Computed values

- Cd3MnBr8 (R-3m, No. 166): r2SCAN+U+rVV10 shifted to the HSE06 gap photon energy hν at the 1 per micron onset of direct absorption 4.37 eV, computed E_onset − Eg 0.67 eV, photon energy hν at the 10 per micron onset of direct absorption 5.03 eV, α_direct at λ = 589 nm 0.00 per μm, η_max of an ideal 0.5 μm thick solar cell (direct transitions only) 0.0 %
- PbGaF5 (C2/c, No. 15): r2SCAN shifted to the HSE06 gap refractive index n at 25° from [100] (λ = 589 nm) 1.61, refractive index for 589 nm light polarised parallel to the b-axis 1.62, refractive index at 589 nm at 44° to the c axis 1.63